Simulation summary

* MgNi4Zn in F-43m, neutral Ni-on-Zn antisite, 24-atom cell: DFT-HSE06 density of states within about 0.4 eV of the Fermi level 0.618 states/eV per atom
* PtPd9Au2 in P4/mmm, tetragonal: AM05 density of states within about 0.4 eV of the Fermi level 1.541 states/eV per atom
* PdAg5Sn2 in P3m1, trigonal, v_Pd (q = 0) center, simulation box of 32 atoms: DFT-PBEsol density of states within about 0.4 eV of the Fermi level 0.342 states/eV per atom
* Sc4AsS4 in I4/m, tetragonal, Ge_As center, 1-in-4 replacement: DFT-r2SCAN substitution energy 1.8 eV